First-principles data

PBEsol on r²SCAN geometries predicts that dissolved Zn in PtAl2 (Fm-3m) (rich limits set by the pure elements or spontaneous vacancies, ignoring other compounds) (remark: the same calculation in r2SCAN missed its lab check) has an activation energy for Al-vacancy-mediated diffusion at equilibrium under Pt-rich conditions, referenced to the most stable site of 2.12 eV and an Al-rich equilibrium activation enthalpy of diffusion via V_Al, with its most stable site as the zero of energy of 4.45 eV.